DFT results

isolated slab with 2 metal-atom layers built from bulk ferroelectric Pca21 ZrO2 in the (100) orientation, polar axis c, bare; r2SCAN+rVV10 (remark: not checked against measurements; the film left that phase as it relaxed, and what it became depends on the search); surface excess energy per unit area relative to the parent crystal, averaged over both sides 1.559 J/m2; energy with respect to the bulk monoclinic (P21/c) phase 1287.3 meV per cation; magnitude of the vacuum potential step across the slab 0.00 eV
CH3C* on Al/Ni-terminated NiAl(110), 0.94 nm² cell; rev-vdW-DF2; work function at an adsorbate density of 7.5 nm⁻² 3.86 eV; mean Bader charge per adsorbate at 7.5 per nm² -1.06 e; work function at an adsorbate density of 8.5 nm⁻² 3.85 eV; mean Bader charge per adsorbate at 8.5 per nm² -1.07 e; work function at an adsorbate density of 9.6 nm⁻² 3.66 eV; mean Bader charge per adsorbate at 9.6 per nm² -0.99 e
gaseous SiPh(OMe), name: methoxo(phenyl)silicon; PBE0-D3(BJ)//ωB97X-D3(BJ) (remark: not checked against measurements); ionisation energy (vertical) 8.00 eV; adiabatic ionization potential 7.52 eV; vertical electron affinity EA_v 0.52 eV; EA (adiabatic) 0.69 eV; vertical detachment energy of the anion 0.79 eV
isolated Ir atom on defective free-standing ML 1H-MoTe2 (one V_Te, upper Te sublayer); r2SCAN+rVV10 (remark: not checked against measurements); Ea for penetration of the sheet from above, from the landing site 3.18 eV; bottom-to-top penetration barrier (Eb) from the as-landed adsorbed state 0.04 eV